Compound, System, Method, Remark, Result
a-Ga2O3, "O atom (bonded to 3 Ga at 1.86 to 1.90 Å) (the higher in coupling of 2 such), defect-free, quenched sample 8", r2SCAN, such values missed their lab check; a learned potential made the glass, ¹⁷O quadrupole coupling C_Q (eQV_zz/h) 5.98 MHz; EFG asymmetry parameter η 0.10
non-crystalline Ga-Zn oxide of metal composition Ga:Zn = 1:5, "O atom (bonded to 2 Ga and 2 Zn; 3.73 Å from the defect) at an O vacancy holding one H (charge +1; as H on metal; the missing O was bonded to 1 Ga and 3 Zn; nearest metals Zn at 1.9 Å, Ga at 2.0 Å, Zn at 2.0 Å, Zn at 2.4 Å and Zn at 3.1 Å)", LAK on r²SCAN geometries, such values missed their lab check; a learned potential made the glass, ¹⁷O quadrupole coupling C_Q (eQV_zz/h) 4.12 MHz
a-InGaZnO4 cooled at a rate of 270 × 10¹² K/s, "O atom (bonded to 2 In, 1 Ga and 1 Zn; 2.78 Å from the defect) at an O vacancy with one H 3.5 Å away (charge -1; as H on metal; the missing O was bonded to 1 In and 3 Zn; the metals nearest to the vacant site are In at 1.6 Å, In at 1.8 Å, Zn at 2.0 Å, Zn at 3.6 Å and In at 3.9 Å)", LAK on r²SCAN geometries, "such values missed their lab check; a learned potential made the glass; metals trap two of the electrons, and in HSE06 such forms are almost never as stable as charge +1; includes a lasting rearrangement of the glass; the sign means little, as η is near 1", ¹⁷O quadrupole coupling C_Q (eQV_zz/h) 3.33 MHz
non-crystalline In-Zn oxide of metal composition In:Zn = 1:2, "O atom (neighbours Zn at 1.96 Å (which has 4 O), In at 2.15 Å (5 O), In at 2.15 Å (4 O), Zn at 2.21 Å (5 O); 2.2 Å from the defect) at an O vacancy (charge +2; the missing O was bonded to 1 In and 3 Zn; nearest metals Zn at 2.0 Å, Zn at 2.1 Å, Zn at 2.5 Å, In at 2.8 Å and In at 2.9 Å)", HSE06 on r²SCAN geometries, such values missed their lab check; a learned potential made the glass; includes a lasting rearrangement of the glass, ¹⁷O quadrupole coupling C_Q (eQV_zz/h) 3.34 MHz; EFG asymmetry parameter η 0.53
amorphous In-Ga-Zn-O (In:Ga:Zn = 1:1:4), "O atom (bonded to 1 In, 1 Ga and 1 Zn; to 1 In, 2 Ga and 1 Zn without the defect; 2.95 Å from the defect) at interstitial H (charge +1; as a hydroxyl; nearest metals Zn at 2.4 Å, Ga at 2.4 Å, Zn at 2.6 Å, In at 2.7 Å and Ga at 3.3 Å)", r2SCAN, such values missed their lab check; a learned potential made the glass; includes a lasting rearrangement of the glass, ¹⁷O quadrupole coupling C_Q (eQV_zz/h) 4.36 MHz; EFG asymmetry parameter η 0.68
non-crystalline In-Ga oxide of metal composition In:Ga = 3:1, "O atom (bonded to 5 In; to 4 In without the defect; 2.71 Å from the defect) at interstitial H (charge -1; as H on metal; nearest metals In at 1.8 Å, In at 1.9 Å, In at 2.9 Å, In at 3.2 Å and In at 3.3 Å)", LAK on r²SCAN geometries, such values missed their lab check; a learned potential made the glass; usually not the lowest form at this charge, ¹⁷O quadrupole coupling C_Q (eQV_zz/h) -1.88 MHz
amorphous In-Ga-Zn oxide (In:Ga:Zn = 2:1:3), "O atom (bonded to 2 In and 2 Zn; 3.49 Å from the defect) at an O vacancy (charge 0; the missing O was bonded to 2 In, 1 Ga and 1 Zn; nearest metals In at 2.3 Å, In at 2.4 Å, Zn at 2.5 Å, Ga at 3.0 Å and Zn at 3.2 Å)", HSE06 on r²SCAN geometries, such values missed their lab check; a learned potential made the glass, ¹⁷O quadrupole coupling C_Q (eQV_zz/h) -2.81 MHz
amorphous In-Ga-Zn-O (In:Ga:Zn = 1:4:1), "O atom (neighbours Ga at 1.85 Å (which has 4 O), Ga at 1.86 Å (4 O), In at 2.23 Å (5 O); 2.84 Å from the defect) at an O vacancy holding one H (charge +1; as H on metal; the missing O was bonded to 1 In and 2 Ga; nearest metals Ga at 2.1 Å, In at 2.5 Å, Ga at 2.6 Å, Ga at 3.2 Å and Ga at 3.4 Å)", LAK on r²SCAN geometries, such values missed their lab check; a learned potential made the glass, ¹⁷O quadrupole coupling C_Q (eQV_zz/h) 5.49 MHz; EFG asymmetry parameter η 0.24